Calculated properties

Gd$_{2}$Ba$_{2}$O$_{5}$ (P4mm, no. 99); r²SCAN; density: 6.52 g/cm³
Rh6PtGa (C2/m); r²SCAN; field gradient Vzz (Ga): -0.75 ×10²¹ V/m²; field gradient's asymmetry (Ga): 0.11; quadrupole coupling size (Ga): 3.10 MHz; highest NQR line (Ga): 1.56 MHz
Zr$_{3}$Hf$_{2}$Mg (P4/mmm, no. 123); r²SCAN; width of hyperbolic range: 0.00 eV; mean interband ε2 from 800 to 2500 nm: 45
HfSrP$_{2}$ (R3m, no. 160); r²SCAN; states at the Fermi level per eV per atom of its element (Sr 4d): 0.082; states at the Fermi level per eV per atom of its element (Hf 5d): 0.12; states at the Fermi level per eV per atom of its element (P 3p): 0.11
LiGaSiO4 (Pna21); r²SCAN; energy above hull: 25 meV/atom; cohesive energy: 5.49 eV/atom; density: 3.37 g/cm³
Zr$_{3}$ScC$_{4}$ (P2/c, no. 13); r²SCAN; interband ε2 (0.5 eV): 38; interband ε2 (0.75 eV): 21; interband ε2 (1 eV): 22; interband ε2 (1.25 eV): 20; interband ε2 (1.5 eV): 15; interband ε2 (2 eV): 12
Al$_{2}$RuNi (Fm$\bar{3}$m, no. 225); r²SCAN; absorption of a small sphere in water (400 to 700 nm): 18 μm²/μm³; absorption of a small sphere in water (700 to 1350 nm): 6.8 μm²/μm³
CrCu$_{2}$Te$_{4}$ (I$\bar{4}$2m, no. 121); r2SCAN+rVV10; nearest neighbours (Cr–Te): 2.54 Å; nearest neighbours (Cu–Te): 2.54 Å
LaIr3Pd2 (P6/mmm); r²SCAN; absorption of a small sphere in water (400 to 700 nm): 14 μm²/μm³; absorption of a small sphere in water (700 to 1350 nm): 3.3 μm²/μm³
Na$_{2}$GeTeO$_{6}$ (P$\bar{3}$1c, no. 163); r²SCAN; r2SCAN gap without the coupling: 3.73 eV
Ga$_{5}$FeTi (P4/mmm, no. 123); r²SCAN; resistivity times mean free path along worst axis: 22.5 ×10⁻¹⁶ Ω m²
Ir$_{2}$ScB$_{2}$ (I4/mmm, no. 139); r²SCAN; absorption of a small sphere in water (400 to 700 nm): 14 μm²/μm³; absorption of a small sphere in water (700 to 1350 nm): 7.8 μm²/μm³